| formula | space group | system | observed | theory | remark | result |
|---|---|---|---|---|---|---|
| monoclinic ordered InTe0.5Se0.5 | Cm, No. 8 | two-dimensional (2D) nanosheet, 1 layer | - | HSE06+D3 | - | calculated smallest direct gap 2.495 eV; hole mass (harmonic mean over directions) 0.711 m_e |
| hexagonal YTlSeTe | P-6m2, No. 187 | - | - | HSE06 | - | calculated smallest direct gap 2.544 eV; hole mass (harmonic mean over directions) 0.248 m_e |
| trigonal RaPbTeO6 | P312, No. 149 | (11-20)-oriented surface, 11.0 Å film | - | HSE06 | - | calculated smallest direct gap 3.193 eV |
| tetragonal WO3 | P4/ncc | (101) surface, 6.6 Å film | bulk WO3 (P21/c): smallest direct gap = 3.5 eV (direct optical gap, photoelectrochemical) | PBEsol | - | calculated smallest direct gap 2.327 eV |
| monoclinic ordered GaTe0.375Se0.625 | Cm, No. 8 | two-dimensional (2D) nanosheet, 1 layer | - | r2SCAN+rVV10 | - | calculated smallest direct gap 1.919 eV |
| trigonal ScCuSe2 | P3m1, No. 156 | - | - | HSE06 | - | calculated smallest direct gap 2.308 eV |
| orthorhombic CoGeTe | Pbca, No. 61 | (001)-oriented surface, 5.5 Å film | bulk CoGeTe (orthorhombic, Pbca): band gap = 0.6 eV (approximate) | r2SCAN+rVV10 | doubtful: the gap is so narrow that the bands may be crossed or inverted | calculated smallest direct gap 0.206 eV |
| Pb3SSe2 | P21/m | (100) surface, 14.8 Å film | - | r2SCAN+rVV10 | - | calculated smallest direct gap 0.986 eV |
| orthorhombic silver gallium oxide | Pna21, No. 33 | - | band gap = 2.1 eV (β) | HSE06 | - | calculated smallest direct gap 1.909 eV |
| KAsF6 | C2/m | (001) surface, 12.6 Å film | - | HSE06 | - | calculated smallest direct gap 8.325 eV |
| BaSr2O3 | Immm | (100) surface, 5.5 Å film | - | r²SCAN | - | calculated smallest direct gap 1.399 eV |
| beta-sodium azide | - | (10-10)-oriented surface, 6.3 Å film | - | HSE06 | - | calculated smallest direct gap 3.650 eV |
| MgCdZnTe3 | - | (010) thin film, about 9 Å thick (on the ordered crystal's own axes), with Se for the outermost Te | - | r²SCAN | - | calculated smallest direct gap 2.108 eV |
| triclinic ordered In0.5Al0.5Se | P-1, No. 2 | (110)-oriented surface, 14.1 Å film | - | HSE06 | - | calculated smallest direct gap 1.692 eV |
| monoclinic ordered In0.5Ga0.5P | Cm, No. 8 | (010)-oriented surface, 8.0 Å film | bulk In0.5Ga0.5P (alloy, F-43m): band gap = 1.85 eV (direct) | PBEsol | - | calculated smallest direct gap 1.563 eV |
| Rb2KAt3 | P-3m1 | - | - | BEEF-vdW | - | calculated smallest direct gap 3.119 eV |
| CoAsO4 | C2/m | sheet, 2 layers | - | HSE06+D3 | - | calculated smallest direct gap 4.510 eV |
| rhombohedral ordered In0.2Ga0.8P0.8As0.2 | R3m, No. 160 | (11-20)-oriented surface, 7.9 Å film | - | r²SCAN | - | calculated smallest direct gap 1.879 eV |
| RbSr2TaO5 | Immm | (010) surface, 9.4 Å film | - | HSE06 | - | calculated smallest direct gap 2.578 eV |
| tetragonal ordered GaP0.5Sb0.5 | I-42d, No. 122 | (110)-oriented surface, 8.2 Å film | - | HISS | - | calculated smallest direct gap 2.254 eV |
| tetragonal SnGe2 | I41/amd, No. 141 | (001)-oriented surface, 9.0 Å film, hydrogen-capped | - | HSE06 | - | calculated smallest direct gap 1.361 eV |
| rhombohedral ordered Ga0.75Al0.25P0.5Sb0.5 | R3m, No. 160 | (11-20)-oriented surface, 4.1 Å film | - | HSE06 | - | calculated smallest direct gap 2.384 eV |
| HfZrS2Se2 | Pm | sheet, 1 layer | - | optB88-vdW | - | calculated smallest direct gap 0.845 eV |
| trigonal CsSrBiBr6 | P312, No. 149 | (11-20)-oriented surface, 3.8 Å film | - | HSE06 | - | calculated smallest direct gap 3.518 eV |